Simulation summary

Zr2FeAu [Pmc21, no. 26] by TASK => mean density of states in a window of roughly ±0.2 eV centred on EF 0.836 states/eV per atom
bismuth monotelluride [Fm-3m, no. 225], -0.75% biaxial strain in the (001) plane by OFR2 => mean density of states in a window of roughly ±0.2 eV centred on EF 0.774 states/eV per atom, mean Fermi speed 11.87 10⁵ m/s, total energy per atom referenced to zero strain 1.699 meV/atom, mean in-plane normal stress in the tension-positive convention -1.142 GPa
Hf2TiSiO8 [P2/m, no. 10], at 6 GPa by MS-B86bl => cell volume per atom 10.7 Å³ per atom
Fe2Ga2Te5 [P-3m1, no. 164] by BEEF-vdW (remark: not the ground state; doubtful: the cell isn't fully relaxed) => magnetization M 0.62 μ_B/atom